DFT results

Mg8B5N10I in Imma, orthorhombic, nitrogen-on-boron antisite, Wyckoff position 8h (0, 0.04, 0.65) / r2SCAN with HSE06 band edges (remark: further charges may be stable) / transition level above valence band (+2/+1) 1.69 eV / transition level below conduction band (+2/+1) 2.24 eV / transition level above valence band (+1/0) 2.02 eV / transition level below conduction band (+1/0) 1.92 eV
Fe5Ge in P-3m1, trigonal, (0001) surface plane, half a plane of Ge termination above Fe / r2SCAN / surface energy 1.9 J/m²
ε-Bi2O3, substitutional sulfur on the oxygen site, site multiplicity 8, Wyckoff letter e, coordinates 0.13 0.06 0.83 / HSE06 / transition level above valence band (+3/+2) 0.61 eV / transition level below conduction band (+3/+2) 2.66 eV / transition level above valence band (+2/0) 1.40 eV / transition level below conduction band (+2/0) 1.88 eV / transition level above valence band (0/-2) 3.27 eV / transition level below conduction band (0/-2) 0.00 eV
Sr2ZnF6 in Cmce, (010) surface, ending in F over Sr, from the bulk band edges / HSE06 / ionization energy 8.3 eV
Y5Ge3C in P63/mcm, hexagonal, (10-12) surface plane, C termination above Ge / r2SCAN / work function 2.9 eV
AuSeO3 in P-1, triclinic, (100) surface plane, O termination above Se and O / r2SCAN+rVV10 / outer atoms move out from slab middle (O) -0.83 Å
HgCuAgSiS4 in I-4, tetragonal, (112) surface plane, half a plane of S termination above 2 S, from the bulk band edges / r2SCAN / electron affinity 5.0 eV
CoMo2B2 in Immm, orthorhombic, (011) surface plane, MoB termination above Co / r2SCAN / work function 3.9 eV
Ag2GeS3 in Cmc21, orthorhombic, substitutional vanadium on the germanium site / r2SCAN with HSE06 band edges / transition level above valence band (+1/0) 0.50 eV / transition level below conduction band (+1/0) 1.14 eV / transition level above valence band (0/-1) 1.36 eV / transition level below conduction band (0/-1) 0.27 eV
ε-Cu3Sb in Pmmn, (011) surface, ending in Sb over Cu / r2SCAN / surface energy 0.7 J/m²
vacancy-ordered double perovskite Cs2TeI6, hole trapped by its own lattice distortion / r2SCAN+rVV10 / trapping energy 0.07 eV / level above valence band 0.60 eV / distortion energy 0.53 eV
zincospiroffite (Zn2Te3O8), zinc vacancy, under the most favorable growth conditions for the defect / r2SCAN with HSE06 band edges (remark: further charges may be stable) / formation energy with Fermi level in mid gap 1.30 eV
orthorhombic CaKF3 in Pnma, orthorhombic / r2SCAN with HSE06 band edges (remark: only lower bounds) / p type limit above valence band 0.94 eV / n type limit below conduction band 0.54 eV
AgGaP2Se6 in P-31c, Ag vacancy, in the growth that favours it most / r2SCAN+rVV10 with HSE06 band edges (remark: further charges may be stable) / formation energy with Fermi level in mid gap 0.11 eV
Ba3SrO4 in Cmmm / r2SCAN with HSE06 band edges / p type limit above valence band 0.26 eV / n type limit below conduction band -0.33 eV
AlInAg2Te4 in I-4, tetragonal, substitutional nickel on the indium site / r2SCAN+rVV10 with HSE06 band edges / emission width at 300 K (electron capture at charge 0) 0.21 eV
Cu2O3 in Fdd2, orthorhombic, interstitial copper / r2SCAN with HSE06 band edges (remark: further charges may be stable) / unpaired electrons (charge +3) 0.00 / unpaired electrons (charge +2) 1
DyRbO2 in R-3m, rhombohedral, oxygen vacancy / r2SCAN with HSE06 band edges (remark: further charges may be stable) / zero phonon line (hole capture at charge +1) 2.67 eV / relaxation energy (hole capture at charge +1) 0.80 eV / mean phonon energy (hole capture at charge +1) 43 meV / lower bound on the Huang Rhys factor (hole capture at charge +1) 18.8 / classical barrier to nonradiative capture (hole capture at charge +1) 1.09 eV / emission peak if radiative (hole capture at charge +1) 1.87 eV
rhombohedral Sb2Se3, migration of the antimony vacancy, ion charge: 3, path: the easiest / HSE06 on a learned potential's paths / migration barrier 0.65 eV
β-Si3N4, substitutional carbon on the silicon site complexed with substitutional phosphorus on the silicon site / PBE0 (remark: C_Si–P_Si(-5) can rearrange into a lower defect; C_Si–P_Si(-5) has rearranged away from the named sites; the host may rearrange around C_Si–P_Si(-5); C_Si–P_Si(-5) may not be converged; some electrons of C_Si–P_Si(-5) may be the host's own; some electrons of P_Si(-3) may be the host's own) / binding energy (positive if they attract) (C_Si(-2) + P_Si(-3) → C_Si–P_Si(-5)) 0.25 eV
Mg2SrAs2 in P-3m1, trigonal, (10-12) surface plane, half a plane of Sr termination above Mg / r2SCAN+rVV10 / tensile surface stress averaged over directions 0.2 N/m
CuScSb2S5 in Cmc21, Cu on Sc's site / r2SCAN+rVV10 with HSE06 band edges (remark: further charges may be stable) / transition level above valence band (-1/-2) 0.64 eV / transition level below conduction band (-1/-2) 0.93 eV
GaTeCl in Pnnm, orthorhombic, tellurium-on-chlorine antisite / r2SCAN+rVV10 with HSE06 band edges / transition level above valence band (+2/+1) 0.13 eV / transition level below conduction band (+2/+1) 2.90 eV / transition level above valence band (+1/0) 0.83 eV / transition level below conduction band (+1/0) 2.20 eV / transition level above valence band (0/-1) 1.61 eV / transition level below conduction band (0/-1) 1.42 eV
Au3As2F18 in P21/c, monoclinic / r2SCAN+rVV10 / exfoliation energy 19.5 meV/Å² / exfoliation energy 34 meV/atom / exfoliation energy without relaxing the layer 24.6 meV/Å² / layer ionisation energy 9.38 eV